DFT results

When a two-dimensional (2D) nanosheet of WSSe (+1.5% in-plane biaxial strain) is calculated with MS2, the strain energy per atom is 6.787 meV per atom and the mean in-plane 2D stress (positive = tensile) is 2.418 N/m.

We ran GGA-PBEsol on NaH2Sb3O9 [P-1] (remark: doubtful) and found that its mh* (harmonic average over directions) is 8.059 m_e.

We ran PBE+U on Ni2Li2TeO6 [C2/m] and found that its V/N is 10.6 Å^3/atom.

When GaCuFeCr [P4mm] (at 16 gigapascals) is calculated with GGA-PBEsol, the theoretical bandgap energy is 0.00 eV.

We ran GGA-PBEsol on Cu5Ir3 [Cmm2] and found that its density of states within about 0.2 eV of the Fermi energy is 0.701 states/eV per atom.

When Ga2In6Te3Se5 [Pm] is calculated with GGA-PBE (remark: doubtful: the gap is so narrow that the bands may be inverted), the mh* (harmonic average over directions) is 0.126 m_e.

We ran SevenNet-l3i5 (machine-learned potential) on In3Cu [I4/mmm] and found that its ΔHf is 0.18 eV/atom.

When BiNaCs2F6 [P4/mmm] is calculated with GGA-PBEsol, the a-axis lattice constant is 4.561 Å, the lattice constant c is 9.566 Å, the density ρ is 5.104 g/cc and the ⟨dNN⟩ is 2.391 Å.

When Ta3VC4 [Pm-3m] is calculated with r²SCAN, the theoretical bandgap energy is 0.00 eV.

When NbW2Ta [P2/m] (-0.8% biaxial strain in the (001) plane) is calculated with GGA-PBE, the V/N is 16.9 Å^3/atom.

We ran r²SCAN on CrBa2SO6 [I4/mmm] and found that its magnetic moment per atom is 0.40 μB/atom.

When SnCu2Ag [R-3m] (at 4.5 gigapascals) is calculated with GGA-PBEsol, the density of states within about 0.2 eV of the Fermi energy is 0.219 states/eV per atom.

When W2ZnMgO8 [P2] is calculated with B3LYP, the theoretical lowest direct bandgap is 4.700 eV.

We ran optB86b-vdW on V2STe2 [P-6m2] (alternating spin-up and spin-down (11-20) planes) and found that its theoretical bandgap energy is 0.00 eV.

We ran GGA-PBEsol on Mg2Y [Fd-3m] and found that its density of states within about 0.2 eV of the Fermi energy is 1.122 states/eV per atom.

We ran Tersoff (force field) on GeSi3 [P3m1] (biaxial ε∥ = +3%, (0001) plane) and found that its strain energy per atom is 22.96 meV per atom and its mean in-plane stress σ∥ (positive = tensile) is 5.687 GPa.

We ran PBE+D3 on AlGa2InO6 [R3] and found that its me* is 0.23 m_e.

We ran LDA (VWN) on Sn3S2Se4 [R3] (at 2 GPa) and found that its theoretical lowest direct bandgap is 0.635 eV.

When TaScSr2O6 [Amm2] (sheared by +1.8% between the [001] and [100] axes) is calculated with GGA-PBEsol (remark: doubtful: the cell may not be fully relaxed), the ⟨dNN⟩ is 2.120 Å, the min. Ta–1NN distance is 1.943 Å and the largest Ta–ligand distance in the first coordination shell is 2.043 Å.

When TiW2 [Fmmm] is calculated with r²SCAN, the V/N is 16.0 Å^3/atom.

We ran LDA on Au3CsO2 [P-3m1] and found that its theoretical lowest direct bandgap is 1.910 eV.

We ran GW (G0W0 from PBE) on hexagonal La2O3 [P-3m1] and found that its theoretical lowest direct bandgap is 5.318 eV. Measurements on La2O3 (C-form, Ia-3) find an optical gap of 5.6 eV (film, onset of strong absorption, UV absorption edge).

We ran GGA-PBE on In4GaP5 [Imm2] (+3% uniaxial strain along [001]) and found that its V/N is 25.7 Å^3/atom.

We ran EAM (force field) on Cu2Pt [P-3m1] (biaxial ε∥ = +0.5%, (0001) plane) (remark: without LO-TO splitting) and found that its maximum zone-center phonon frequency (no LO-TO splitting) is 245 cm⁻¹.